First-principles data

Sn₂FeBa₃O₉ (space group P-3m1, #164), neutral barium-site vacancy (V_Ba) (site 1 of 2), 30-atom host supercell, chemical potentials taken from the elemental phases; vdW-DF-cx (remark: doubtful: it includes the strain energy of another functional's geometry); formation energy E_f: 9.2 eV
In2GaAl3Sb6 (space group P-4m2), neutral Sb vacancy (site 3 of 3), 24-atom cell, from the pure elements; r2SCAN meta-GGA; formation energy E_f: 3.2 eV
SnPb₃S₃Se (space group Cm, #8), neutral lead-site vacancy (V_Pb) (site 6 of 6), 48-atom host supercell, chemical potentials taken from the elemental phases; DFT (PBEsol); formation energy E_f: 1.6 eV
Rh₃HfB (space group Pm-3m, #221), neutral boron-site vacancy (V_B), 35-atom host supercell, chemical potentials taken from the elemental phases; MACE-MPA-0 (machine-learned potential); formation energy E_f: 0.0 eV
ZnPt₈La₃ (space group Cm, #8), neutral lanthanum-site vacancy (V_La) (next to 1 La, 12 Pt and 3 Zn), 36-atom host supercell, chemical potentials taken from the elemental phases; DFT (PBEsol); formation energy E_f: 2.7 eV
BiAu₄Pd₃ (space group I4/mmm, #139), neutral gold-site vacancy (V_Au), 32-atom host supercell, chemical potentials taken from the elemental phases; r2SCAN meta-GGA; formation energy E_f: 0.8 eV
Au3CuSn4 (space group P-3m1), neutral Au vacancy (site 3 of 4), 48-atom cell, from the pure elements; DFT (PBEsol); formation energy E_f: 0.8 eV
Hf₄SSe₃Te₄ (space group Pm, #6), neutral antisite selenium on the tellurium sublattice (Se_Te) (site 2 of 4), 24-atom host supercell, chemical potentials taken from the elemental phases; DFT-LDA (remark: doubtful: it includes the strain energy of another functional's geometry); formation energy E_f: -0.7 eV
ZnC (space group P-3m1, #164), neutral zinc-site vacancy (V_Zn), 36-atom supercell, C-rich conditions; PET-OMAD-S (machine-learned potential) (remark: doubtful: it includes the strain energy of another functional's geometry); formation energy E_f: 1.1 eV
SrIr2GaSn (space group P4/nmm), neutral Ir vacancy (4-fold site), 30-atom cell, from the pure elements; r²SCAN+SOC (remark: doubtful: it includes the strain energy of another functional's geometry); formation energy E_f: 0.7 eV
AlGa₅PSb₅ (space group P1, #1), neutral antisite aluminum on the antimony sublattice (Al_Sb) (site 2 of 5), 24-atom host supercell, chemical potentials taken from the elemental phases; r²SCAN+rVV10 (remark: doubtful); formation energy E_f: 1.5 eV
PtRhSr₆ (space group P-31c, #163), neutral rhodium-site vacancy (V_Rh), 32-atom host supercell, chemical potentials taken from the elemental phases; r²SCAN+SOC (remark: doubtful: it includes the strain energy of another functional's geometry); formation energy E_f: 0.6 eV
Ca2IrPd3Ga4 (space group P-4m2), neutral Ir-on-Pd antisite (4-fold site), 30-atom cell, from the pure elements; BEEF-vdW (remark: doubtful: it includes the strain energy of another functional's geometry); formation energy E_f: 0.3 eV
ordered MoSe₁.₅Te₀.₅ (space group Pm, #6), neutral molybdenum-site vacancy (V_Mo) (next to 2 Mo, 5 Se and 1 Te), 24-atom host supercell, chemical potentials taken from the elemental phases; rVV10; formation energy E_f: 2.5 eV
Ti₇CN₆ (space group C2/m, #12), neutral nitrogen-site vacancy (V_N) (site 2 of 3), 42-atom host supercell, chemical potentials taken from the elemental phases; DFT-LDA (remark: doubtful: it includes the strain energy of another functional's geometry); formation energy E_f: 3.7 eV
Mo₂TiWS₈ (space group Pmm2, #25), neutral molybdenum interstitial (Moᵢ), 24-atom host supercell, chemical potentials taken from the elemental phases; OFR2 (remark: doubtful: it includes the strain energy of another functional's geometry); formation energy E_f: 0.2 eV
MoTa₃ (space group P-1, #2), neutral antisite tantalum on the molybdenum sublattice (Ta_Mo), 32-atom supercell, Ta-rich conditions; r2SCAN meta-GGA; formation energy E_f: 0.0 eV
K3NiO2 (space group P41212), neutral Ni vacancy, 24-atom cell, from the pure elements; HSE06 hybrid DFT (remark: doubtful: it includes the strain energy of another functional's geometry); formation energy E_f: 2.9 eV
Sc₅Y₃N₈ (space group Cm, #8), neutral scandium-site vacancy (V_Sc) (site 1 of 5), 32-atom host supercell, chemical potentials taken from the elemental phases; SevenNet-l3i5 (machine-learned potential); formation energy E_f: 8.1 eV
Nb4NiInC2 (space group P-6m2), neutral O interstitial, 32-atom cell, from the pure elements; DFT (PBEsol); formation energy E_f: -1.3 eV
CrZnScO₄ (space group Imma, #74), neutral zinc-site vacancy (V_Zn), 28-atom host supercell, chemical potentials taken from the elemental phases; HSE06 hybrid DFT (remark: doubtful: it includes the strain energy of another functional's geometry); formation energy E_f: 6.3 eV
Ba9In4N (space group P-1), neutral In vacancy, 28-atom cell, from the pure elements; r²SCAN+SOC (remark: doubtful: it includes the strain energy of another functional's geometry); formation energy E_f: 1.2 eV
AlCuMg₁₄ (space group P-6m2, #187), neutral magnesium-site vacancy (V_Mg) (next to 2 Al and 10 Mg), 48-atom host supercell, chemical potentials taken from the elemental phases; r²SCAN+D3(BJ) (remark: doubtful); formation energy E_f: 1.0 eV
LaCaN₄ (space group C2, #5), neutral nitrogen interstitial (Nᵢ), 24-atom host supercell, chemical potentials taken from the elemental phases; PET-OMAD-S (machine-learned potential); formation energy E_f: 1.3 eV